crystal; symmetry; case; method; remark; result
HfNi2Si2; I4/mmm, #139; (100)-oriented surface, 5.6-Å-thick slab; PBE; -; density of states within about 0.2 eV of the Fermi energy 0.750 states/eV per atom
LaPtGe; I41md, #109; (110)-oriented surface, 7.6-Å-thick slab; r2SCAN+rVV10; -; density of states within about 0.2 eV of the Fermi energy 0.676 states/eV per atom
In2PAs; R-3m, #166; (11-20)-oriented surface, 7.8-Å-thick slab; r2SCAN; -; density of states within about 0.2 eV of the Fermi energy 0.357 states/eV per atom
AgCu2Sn; Cmcm, #63; (001)-oriented surface, 6.6-Å-thick slab; PBEsol; doubtful; density of states within about 0.2 eV of the Fermi energy 0.377 states/eV per atom
IrCoNiSi6; I4mm, #107; (100)-oriented surface, 7.7-Å-thick slab; r2SCAN; -; density of states within about 0.2 eV of the Fermi energy 0.298 states/eV per atom
CoPtNi; Imm2; (010) surface, 8.9 Å film; PBEsol; -; "density of states within about 0.2 eV of the Fermi energy 1.253 states/eV per atom; electron spin polarization in an energy window around E_F -66.89 %; largest atomic spin magnetic moment 2.016 μ_B"
Hf4CN; Cmmm, #65; (010)-oriented surface, 3.8-Å-thick slab; r2SCAN+rVV10; -; density of states within about 0.2 eV of the Fermi energy 0.928 states/eV per atom
BeNi3Al2; -; (010)-oriented film, ≈12-Å-thick layer, film plane {110} in the underlying cubic frame; PBEsol; -; density of states within about 0.2 eV of the Fermi energy 0.497 states/eV per atom
211 MAX phase Zr2AlC; -; -; PBEsol; -; density of states within about 0.2 eV of the Fermi energy 0.351 states/eV per atom
B2 NiMn; Pm-3m, #221; (110)-oriented surface, 12.2-Å-thick slab; PBE; -; "density of states within about 0.2 eV of the Fermi energy 0.620 states/eV per atom; electron spin polarization in an energy window around E_F -32.47 %; largest atomic spin magnetic moment 3.569 μ_B"
C49 TiSi2; Cmcm; (100) surface, 5.3 Å film; r2SCAN; -; density of states within about 0.2 eV of the Fermi energy 0.710 states/eV per atom
LiNiCdIn; F-43m, #216; (110)-oriented surface, 6.8-Å-thick slab; PBEsol; -; density of states within about 0.2 eV of the Fermi energy 0.503 states/eV per atom
W3Ni; Pm-3m, #221; (111)-oriented surface, 6.7-Å-thick slab; PBEsol; -; density of states within about 0.2 eV of the Fermi energy 1.206 states/eV per atom
face-centered cubic cobalt; -; (001)-oriented surface, 12.3-Å-thick slab; PBE; -; "density of states within about 0.2 eV of the Fermi energy 1.179 states/eV per atom; electron spin polarization in an energy window around E_F -74.35 %; largest atomic spin magnetic moment 1.917 μ_B"
PtAu; P4/mmm, #123; (101)-oriented surface, 9.1-Å-thick slab; PW91; -; density of states within about 0.2 eV of the Fermi energy 0.938 states/eV per atom
O'3-sodium nickel oxide; -; (100)-oriented surface, 7.5-Å-thick slab; LDA; -; "density of states within about 0.2 eV of the Fermi energy 0.314 states/eV per atom; electron spin polarization in an energy window around E_F -33.78 %; largest atomic spin magnetic moment 0.708 μ_B"